Simulation summary

optB88-vdW//r2SCAN+rVV10 predicts that the reaction Ru(tmm)(CO)3 → Ru(tmm)(CO)2* + CO (Ru(tmm)(CO)3 = tricarbonyl(trimethylenemethane)ruthenium) at a full inhibitor layer of aniline (bound by aniline → aniline*; 3.3 per nm²) on a-HfO2 with 6.7 F/nm² (1.19 nm² supercell) (remark: not checked against measurements; from a constrained structure, not a true saddle; one patch of a glass that a learned potential made; the slab has a lower form) has an apparent barrier (transition state vs. separated reactants) of 1.72 eV, an activation energy from the adsorbed state of 2.50 eV and a transition-state energy difference between the inhibited and uninhibited surfaces (inhibited − uninhibited, each at its best site) of 1.15 eV.
optB88-vdW//r2SCAN+rVV10 gives the reaction AlEt3 → AlEt2* + Et* (AlEt3 = triethylaluminium) at a full inhibitor layer of butanethiol (bound by BuSH → C4H9S* + ½ H2; 6.1 per nm²) on bare W(110) (1.48 nm² cell) (remark: not checked against measurements; from a constrained structure, not a true saddle) an apparent barrier (transition state vs. separated reactants) of 4.73 eV, an activation energy from the adsorbed state of 5.41 eV and a transition-state energy difference between the inhibited and uninhibited surfaces (inhibited − uninhibited, each at its best site) of 6.88 eV.